First-principles data

the gas-phase reaction Al(iPr)3 + H2O → Al(iPr)2(OH) + C3H8 was studied in ωB97M(2)//PBE0-D3(BJ) (remark: not checked against measurements), where its reaction enthalpy at 298 K equals -162.3 kJ/mol.
the gas-phase reaction BH3 → BH + H2 was studied in ωB97M(2)//PBE0-D3(BJ) (remark: not checked against measurements), where its reaction enthalpy at 298 K equals 358.5 kJ/mol.
Within CCSD(T)//PBE0-D3(BJ), the gas-phase reaction CoF2 + NH3 → CoF(NH2) + HF (remark: not checked against measurements; the program warned about an electronic state) is found to have a reaction enthalpy at 298 K of 50.0 kJ/mol.
the gas-phase reaction Te(NHtBu)2 → Te(NH2)(NHtBu) + Me2C=CH2 was studied in ωB97M(2)//PBE0-D3(BJ) (remark: not checked against measurements), where its reaction enthalpy at 298 K equals 74.8 kJ/mol.
the gas-phase oxidative addition Ir(C2H4)(acac) + NH3 → IrH(C2H4)(acac)(NH2) (acac: acetylacetonate) was studied in PBE0-D3(BJ)//ωB97X-D3(BJ) (remark: the same calculation in ωB97M-V missed its lab check on transition metals' reaction enthalpies), where its reaction enthalpy at 298 K equals -119.9 kJ/mol.
the vapor-phase ligand metathesis of Al(CH3)2Cl with Al(C2H5)3 giving Al(C2H5)(CH3)2 and Al(C2H5)2Cl was studied in CCSD(T)//ωB97X-D3(BJ) (remark: not checked against measurements), where its reaction enthalpy at 298 K equals -1.0 kJ/mol.
Within ωB97M(2)//PBE0-D3(BJ), the gas-phase reaction SiH3N(C(CH3)(NCH(CH3)2))(CH(CH3)2) → SiH3N(C(CH3)(NCHCH3))(CH(CH3)2) + CH3 (remark: not checked against measurements) is found to have a reaction enthalpy at 298 K of 327.2 kJ/mol.
Within rev-vdW-DF2//PBE0-D3(BJ), the gas-phase reaction Zr(N(CH3)2)3Cp → Zr(N(CH3)2)2(CH3N)Cp + CH3 (remark: not checked against measurements) is found to have a reaction enthalpy at 298 K of 316.5 kJ/mol.
the gas-phase reaction Y(OiPr)3 + NH3 → Y(NH2)(OiPr)2 + iPrOH was studied in ωB97M(2)//PBE0-D3(BJ) (remark: not checked against measurements), where its reaction enthalpy at 298 K equals 82.4 kJ/mol.
the gas-phase reaction Ru(C6H6) + Si(OH)3(Si(OH)3) → Ru(Si(OH)3)2(C6H6) (second reactant: a molecular model of an oxygen vacancy, which is an Si-Si bond; surface modeled: silica) was studied in ωB97M-V//ωB97X-D3(BJ) (ωB97X-V for some structures) (remark: not checked against measurements; the new group bends back onto the metal, which a surface may not allow), where its reaction enthalpy at 298 K equals -284.3 kJ/mol, its Gibbs energy of reaction at 100 °C and 1 bar equals -204.0 kJ/mol, its Gibbs energy of reaction at 200 °C and 1 bar equals -181.9 kJ/mol, its Gibbs energy of reaction at 300 °C and 1 bar equals -159.9 kJ/mol and its Gibbs energy of reaction at 400 °C and 1 bar equals -138.0 kJ/mol.
Within r2SCAN-D4//ωB97X-D3(BJ), the gas-phase ligand exchange MoO2F2 + AlH3 → MoH(O)2F + AlH2F (remark: not checked against measurements) is found to have a reaction enthalpy at 298 K of -50.3 kJ/mol.
the ligand-exchange reaction CpNi(allyl) + AlH3 → CpNiH + AlH2(CH2CHCH2) in the gas phase was studied in r2SCAN-D4//ωB97X-D3(BJ) (remark: not checked against measurements), where its reaction enthalpy at 298 K equals 103.9 kJ/mol.